Calculated properties

Formula & Functional & Remark & log10 of the reverse rate constant in s⁻¹ at 300 °C, per site at unit coverages \\
\hline
reaction RhCl(PF3)2* + Al* → Rh(PF3)2* + AlCl* on the Rh(211) surface & harmonic transition-state theory on r2SCAN+rVV10//rev-vdW-DF2 & the same calculation in rev-vdW-DF2 missed its lab check on barriers; the barrier may be far too high, as the path may not begin at the reactant's lowest pose; only an estimate, as no saddle converged; the slab's lower magnetic state isn't used & 4.2 \\
the reaction SiHF2* → SiHF* + F* on Si-terminated NbSi2(10-12) & harmonic transition-state theory on rev-vdW-DF2 & this method missed its lab check on barriers; the surface itself rearranges & 8.9 \\
reaction O2* → 2 O* on Si-terminated hexagonal MoSi2(10-11) & harmonic transition-state theory on RPBE//rev-vdW-DF2 & a lower minimum than the products' lies just after the saddle; it probably has a faster way to split & -20.5 \\
surface reaction CCN_ads → CN_ads + C_ads at the Ni/Si-terminated (111) surface of NiSi & harmonic transition-state theory on RPBE//rev-vdW-DF2 & the surface itself rearranges & -1.9 \\